Formula; Functional; Remark; Result
SrGa4O7(100) on a Si(110) substrate, coincidence cell 2; r2SCAN+rVV10 with HSE06 band edges; -; "Ev(film) - Ev(substrate) -2.72 eV; Ec(film) - Ec(substrate) 0.542 eV"
CaTiO3(001) (orthorhombic perovskite type)/Cu(001) interface; r2SCAN+rVV10 with HSE06 band edges; -; φBn 0.227 eV
Zr(0001)/CaS(100); r2SCAN+rVV10 with HSE06 band edges; this method failed a lab check: a barrier's change between two metals on one substrate; "φBn 0.636 eV; φBp 2.76 eV"
TlInSe2(110)/Bi2O2Se(112) junction; r2SCAN+rVV10; -; "interface separation energy 0.507 J/m2; minimum interfacial distance 2.89 Å; interface dipole barrier 0.0815 eV"
Cu(111)/CaCd2Sb2(0001) junction; r2SCAN+rVV10; this method failed a lab check: work of separation; interface separation energy 1.50 J/m2
Os(0001) on La-ended La2SiO5(010) (X1 oxyorthosilicate structure); r2SCAN+rVV10 with HSE06 band edges; -; φBn 2.59 eV
tetragonal BaTiO3(100)/cubic GeTe(110) junction; r2SCAN+rVV10; -; "interface separation energy 0.630 J/m2; minimum interfacial distance 1.88 Å; interface dipole barrier -0.513 eV"
TiC(100)/Ca2PI(10-14); r2SCAN+rVV10 with HSE06 band edges; this method failed a lab check: a barrier's change between two metals on one substrate; "φBn 0.00908 eV; φBp 2.32 eV"
PtSTe on HfSSe; r2SCAN+rVV10 with HSE06 band edges; this method failed a lab check: barrier for holes; Ev(bottom layer) - Ev(top layer) -1.09 eV
Si-doped Cu at 850 K; r2SCAN; -; "free energy of solute segregation to grain boundaries -0.407 eV; lowest site segregation energy ΔE_seg -0.515 eV; volume change per solute atom 0.768 Å^3"
amorphous Al0.9Pr0.1O1.5 on GaN; r2SCAN with hybrid band edges; "a learned potential made the glass; 4f levels left out"; Ev(semiconductor) - Ev(insulator) 1.19 eV
TbHg(110)/Sc3InN(100) junction, coincidence cell 4; r2SCAN+rVV10; -; "interface separation energy 2.06 J/m2; minimum interfacial distance 2.43 Å; contact potential difference Φ(film) − Φ(substrate) 0.339 eV"